Calculated properties

Crystal	Space group	Case	Theory	Remark	Result
α-Al<sub>2</sub>O<sub>3</sub>	-	Ta<sub>Al</sub> defect	G₀W₀@r2SCAN + r2SCAN relaxation energies	spin-orbit coupling matters here, and is left out; less sure for a partly filled d or f shell; the host's gap may be too narrow; not converged with the cell's size; not checked against measurements	(2+/+) double donor level above the valence band 5.08 eV
wurtzite CdS	P6<sub>3</sub>mc	Ge<sub>Cd</sub> defect	DD-RSH-CAM	-	(2+/0) transition level above the valence band 1.99 eV; (2+/0) transition level below the conduction band 0.82 eV